Simulation summary

At the DFT-HSE06 level, the lithium interstitial next to hafnium-site lanthanum (Li_i–La_Hf) in baddeleyite-type hafnium oxide (remark: some electrons of La_Hf–Li_i(-2) may be the host's own; some electrons of Li_i(-1) may be the host's own) shows a complex binding energy (positive means attraction) for La_Hf (q = -1) + Li_i (q = -1) -> (La_Hf–Li_i) (q = -2) of 0.01 eV.